Computed values

## rearranged form of amorphous HfO2 with F, then modified (added HF: 0.8 per nm²), recoil ejection of OH from the surface, kick along the outward normal to the group OH as a whole, which has 2 O-Hf bonds to the surface and whose O lies 2.52 Å below the highest atom, 1.19 nm² cell at 0 K, one trajectory after a recoil of 11.13 eV
r2SCAN molecular dynamics results
remark: a learned potential made the glass
net potential-energy increase ΔEp after 4.75 fs: 0.65 eV
net potential-energy increase ΔEp after 9.24 fs: 1.99 eV
net potential-energy increase ΔEp after 15.04 fs: 4.16 eV
net potential-energy increase ΔEp after 21.6 fs: 5.55 eV
net potential-energy increase ΔEp after 29.87 fs: 5.90 eV
net potential-energy increase ΔEp after 40.35 fs: 6.45 eV